reaction Cu(hfac)(cod)* → Cu(cod)* + hfac* on Cu(111), cod: 1,5-cyclooctadiene, hfac: hexafluoroacetylacetonate
functional: harmonic transition-state theory on RPBE//rev-vdW-DF2
remark: no saddle was found on the path
reactive sticking coefficient at 300 °C (log10): -21.6

the reaction HCl* → Cl* + H* on Si-terminated C54-TiSi2(111) precovered with 7.3 Cl per nm², 1.36 nm² cell
functional: harmonic transition-state theory on r²SCAN+rVV10//rev-vdW-DF2
remark: the same calculation in rev-vdW-DF2 missed its lab check on clean surfaces' barriers; the layer has a lower arrangement that the search missed; the surface itself rearranges; counts from the reactant's rearranged layer; the top may be too high, as its layer is in a higher form than the reactant's; may include a further rebuilding of the surface
log10 of the unblocked reaction probability per gas-surface encounter at 300 °C (no blocking by the layer): -1.7